Computed values

DFT-r2SCAN run on SrCaLaSbO6 (Pc) finished: elastic constant (C44) = 73.5 GPa, elastic constant (C55) = 63.3 GPa, elastic constant (C66) = 70.7 GPa, elastic constant (C15) = -1.1 GPa, elastic constant (C25) = 10.8 GPa, elastic constant (C35) = -14.1 GPa